Computed values

| Crystal | System | Functional | Remark | Result |
|---|---|---|---|---|
| HfSSe (Se-Hf-S upward) on HfSe2, AbC CaB stacked heterobilayer | stacking order: bottom → top, anions: uppercase, in-plane lattices: strained to match | rev-vdW-DF2 | not checked against measurements; sensitive to the choice of valence shells | energy relative to AbC AbC stacking 86.27 meV per unit cell; interlayer spacing between the facing atomic planes 3.633 Å |
| a bilayer of PtSSe (S-Pt-Se from the bottom) on PtS2 midway between AbC AbC and AbC BcA stacking | sites lettered from the bottom, anions in capitals, strained to a common lattice | LDA | not checked against measurements | energy relative to AbC AbC stacking 123.84 meV per unit cell; interlayer spacing between the facing atomic planes 2.787 Å; electrostatic potential step (vacuum above minus below) 652.4 mV |
| PtSSe monolayer (S-Pt-Se from the bottom) on SnS2, the upper layer displaced by 7/12 of the long diagonal of the cell relative to AbC CaB stacking | strain-matched to a common lattice, stacking letters run upward with anion sites capitalized, AbC AbC falls at 1/3 | r2SCAN+rVV10 | not checked against measurements | energy relative to AbC AbC stacking 12.10 meV per unit cell; interlayer spacing between the facing atomic planes 3.047 Å; electrostatic potential step (vacuum above minus below) 652.6 mV |
| monolayer SnSSe on monolayer HfSe2, S-Sn-Se from the bottom, in the stacking halfway between AbC AbC and AbC BcA | stacking order: bottom → top, anions: uppercase, in-plane lattices: strained to match | HSE06-D3(BJ) on r2SCAN+rVV10 geometries | not checked against measurements; sensitive to the layer spacing, which this method didn't relax | energy relative to AbC AbC stacking 39.05 meV per unit cell |
| ZrSSe (Se-Zr-S upward) on ZrSe2, AbC CaB stacked heterobilayer | stacking order: bottom → top, anions: uppercase, in-plane lattices: strained to match | optB86b-vdW | not checked against measurements; sensitive to the choice of valence shells | energy relative to AbC AbC stacking 91.96 meV per unit cell; interlayer spacing between the facing atomic planes 3.587 Å |
| a parallel bilayer of CdCl2 on SnSe2 in AbC CaB stacking | sites lettered from the bottom, anions in capitals, strained to a common lattice | rev-vdW-DF2 | not checked against measurements; sensitive to the choice of valence shells | energy relative to AbC AbC stacking 62.10 meV per unit cell; interlayer spacing between the facing atomic planes 3.715 Å |
| ZrSSe (Se-Zr-S upward) on SnS2, AbC CaB stacked heterobilayer | stacking order: bottom → top, anions: uppercase, in-plane lattices: strained to match | LDA | not checked against measurements | energy relative to AbC AbC stacking 93.99 meV per unit cell; interlayer spacing between the facing atomic planes 3.546 Å; electrostatic potential step (vacuum above minus below) -92.6 mV |
| bilayer of ZrSSe (S-Zr-Se from the bottom) in AbC BcA stacking | atomic planes listed from the bottom, A/B/C for anions and a/b/c for cations | r2SCAN+rVV10 | not checked against measurements | energy relative to AbC AbC stacking 23.44 meV per unit cell; electrostatic potential step (vacuum above minus below) -165.9 mV; electron transfer from the lower layer to the upper 0.80 ×10¹² cm⁻² |
| bilayer of BiTeBr (Br-Bi-Te from the bottom) on BiTeBr (Te-Bi-Br from the bottom) with its upper layer shifted 5/6 of the cell's long diagonal from AbC CaB stacking | lateral sites named A, B, C from below, anions in upper case, cations in lower case, AbC AbC at 1/3 | r2SCAN+rVV10 | not checked against measurements | energy relative to AbC AbC stacking 51.28 meV per unit cell; interlayer spacing between the facing atomic planes 3.470 Å |